[HSE06+D3(BJ)] ZrMo3S4Se2Te2 [P1] (remark: doubtful: it includes the strain energy of another functional's geometry): mixing energy relative to Mo2S2SeTe and Zr2S2SeTe in the Cm structure = 85.69 meV atom⁻¹